Simulation summary

- bare Rh(111) slab, surface Rh atom (bonded to 9 Rh, and to Cl of the adsorbate; level with the adsorbate-free surface's top heavy atom; one of 3 alike) beside reacted HCl (split into Cl (on Rh) and H (on Rh)), coverage 1.01 per nm²: r2SCAN on r2SCAN+rVV10 geometries (remark: other products may be lower) net Bader charge of the rhodium atom in the ground state 0.06 e, Bader charge of Rh with the core hole (hole charge included) -0.06 e